First-principles data

When Nb substituting for Zr in Zr2MoRh3 (space group R-3m) (under -1.5% of biaxial strain in the (0001) plane ({111} on the underlying cubic axes), 1 in 8) is calculated with GGA-PBE, the substitution energy is 0.93 eV.
When Pb-site Ga (Ga_Pb) in PbMgSeTe (space group No. 160) (1 in 7) is calculated with DFT-LDA (remark: doubtful: it includes the strain energy of another functional's geometry), the substitution energy is 0.70 eV.
When Sn substituting for Ge (site 2 of 2) in Ge2PbC3 (space group P3m1) (1 in 8) is calculated with r²SCAN, the substitution energy is 0.38 eV.
When S-site Cl (Cl_S) (next to 3 Mo) in WMoS₂Se₂ (space group No. 156) (under -1.5% of biaxial strain in the (0001) plane, 1 in 8) is calculated with GGA-PBEsol (remark: doubtful: it includes the strain energy of another functional's geometry), the substitution energy is 1.10 eV.
When Te-site I (I_Te) in KLiTe (space group No. 129) (under -1% of biaxial strain in the (001) plane, 1 in 8) is calculated with r²SCAN (remark: doubtful: it includes the strain energy of another functional's geometry), the substitution energy is 1.72 eV.
When Ga-site Fe (Fe_Ga) in In₂GaAlN₄ (space group No. 4) (1 in 4) is calculated with r2SCAN+rVV10 (remark: doubtful: it includes the strain energy of another functional's geometry), the substitution energy is 1.49 eV.
We ran PET-MAD-S 1.6+D3(BJ) (machine-learned potential) on S-site As (As_S) (site 4 of 4) in WMo₃S₈ (space group No. 25) (1 in 16) and found that its substitution energy is 1.51 eV.
We ran GGA-PBEsol on Al-site Cd (Cd_Al) (site 2 of 3) in MoAl₅ (space group No. 182) (1 in 30) and found that its substitution energy is 1.27 eV.
When Fe-site Co (Co_Fe) in NaFeAs (space group No. 129) (1 in 8) is calculated with PET-OMat-S (machine-learned potential), the substitution energy is -0.30 eV.
We ran GGA-PBEsol on Si substituting for Ga (next to 4 As) in Ga3Al2P3As2 (space group Cm) (1 in 9) and found that its substitution energy is 1.37 eV.
We ran DFT-LDA on As-site Pb (Pb_As) (site 2 of 2) in TiP-type ZrAs (1 in 16) (remark: doubtful: it includes the strain energy of another functional's geometry) and found that its substitution energy is 2.11 eV.
When P substituting for N in delta′-Ti2N (space group I41/amd) (1 in 10) is calculated with MACE-MPA-0 (machine-learned potential), the substitution energy is 3.21 eV.